First-principles data

optB88-vdW run on InCrBF6 in No. 1 finished: net magnetization = 0.4 μB/atom
HISS run on YCuOSe in P4/nmm, (100) surface, 5.8 Å film finished: valence band maximum below the vacuum level = 4.1 eV
SevenNet-l3i5 (machine-learned potential) run on Cd3S2Se in Fdd2, (010) surface, 18.8 Å film finished: surface formation energy = 0.3 J/m^2
DFT (r2SCAN) run on WAl5 in No. 182, point defect Ba_W, 1 out of 8 finished: average DOS within approximately ±0.4 eV of the Fermi level = 0.309 states/eV per atom
HISS run on MgZrSn, (001)-cut slab, ~8 Å thick, indexed on the ordered crystal's axes finished: calculated bandgap energy = 0.0 eV
DFT (r2SCAN) run on SnSi3CGe3 in Pmm2 finished: average DOS within approximately ±0.4 eV of the Fermi level = 0.117 states/eV per atom
SevenNet-0 (machine-learned potential) run on La3Pd2NiSn3 in No. 189 finished: lowest optical phonon frequency at Γ (imaginary shown as negative) = 57.33 cm-1
PBEsol+D3(BJ) run on (010) SrTlO2Br surface in No. 11, thickness t = 8.7 Å finished: valence band maximum below the vacuum level = 5.6 eV